Simulation summary

Formula, Symmetry, System, Method, Remark, Result
Ge2Ga2Te5, "P-3m1, trigonal", +0.5% (0001) biaxial strain, rev-vdW-DF2, doubtful, E(ε) − E(0) 0.189 meV per atom
wurtzite cadmium oxide, -, "uniaxial ε_[11-20] = +2%, ε⊥ = 0", DFT (PBEsol), -, E(ε) − E(0) 2.501 meV per atom; uniaxial stress σ (positive in tension) 2.683 GPa
Co3Ag4Cu, "P2/m, monoclinic", +1.5% (001) biaxial strain, EAM (force field), -, E(ε) − E(0) 4.664 meV per atom; average of the two in-plane principal stresses (tension taken as positive) 3.331 GPa
B2 CoGa, Pm-3m, "+3.6% uniaxial strain along [001], other dimensions held", PET-OMAD-S (machine-learned potential), -, E(ε) − E(0) 8.479 meV per atom; uniaxial stress σ (positive in tension) 6.153 GPa
Sc2PdSi2, "C2/m, monoclinic", +2.4% uniaxial strain parallel to [001], hybrid DFT (HSE06), -, E(ε) − E(0) 5.123 meV per atom; uniaxial stress σ (positive in tension) 3.944 GPa
inverse perovskite Ca3SnO, -, -0.75% uniaxial strain parallel to [111], DFT (PBEsol), -, E(ε) − E(0) 0.529 meV per atom; uniaxial stress σ (positive in tension) -0.953 GPa
Cd7BeS6Se2, "P3m1, trigonal", +2% (11-20) biaxial strain, MACE-MPA-0 (machine-learned potential), -, E(ε) − E(0) 5.008 meV per atom; average of the two in-plane principal stresses (tension taken as positive) 1.588 GPa
Sr3CaSe4, Pm-3m, +1.12% shear strain between [110] and [001], BLYP, -, E(ε) − E(0) 0.277 meV per atom; shearing stress (τ) 0.255 GPa